1. B4P3N (space group Imm2): DFT-LDA (remark: doubtful: the cell and its end members may not have kept one structure) mixing energy relative to BN and BP in the Fmm2 structure 172.9 meV/atom